Calculated properties

DFT-r2SCAN predicts that monoclinic Cu4Ag2PdIn3Sn2 (#6) (uniaxially strained by +3% along [001], zero transverse strain) (remark: doubtful) has a ΔE vs. the undeformed cell of 4.969 meV atom⁻¹.